We ran HSE06 on Tl2BiSbTe4 (P2/m) and found that its theoretical band gap is 0.46 eV.